{"formula": "AgCuSn", "sg": "F-43m", "case": "silver-site lead, 1 out of 8", "xc": "DFT (LDA)", "density of states within about 0.4 eV of the Fermi level [states/eV per atom]": 0.359}
{"formula": "lead dioxide", "sg": "Pnma", "case": "lead-site iron, 1 out of 8", "xc": "DFT-PBEsol", "density of states within about 0.4 eV of the Fermi level [states/eV per atom]": 0.150, "spin polarisation near the Fermi level [%]": -57.89, "net spin moment of the cell [μB]": 2.571, "largest spin moment on one atom [μB]": 1.830}